First-principles data

| crystal | symmetry | theory | strongest Raman line [cm-1] | strongest Raman line percent of area | strongest Raman line efficiency [×10⁻⁹ per cm per sr] | total Raman efficiency [×10⁻⁹ per cm per sr] | mean electronic permittivity |
|---|---|---|---|---|---|---|---|
| half-Heusler HfCoSb | - | DFT (r2SCAN) | 180 | 51 | 2900 | 5600 | 16.28 |
| CsGeB₃O₇ | Pna2₁ | DFT (r2SCAN) | 426 | 17 | 26 | 150 | 2.52 |
| Ba₂S₃ | I4₁md | r2SCAN+rVV10 and r2SCAN | 478 | 27 | 160 | 610 | 4.90 |
| half-Heusler TaIrGe | - | DFT (r2SCAN) | 180 | 97 | 6300 | 6500 | 16.47 |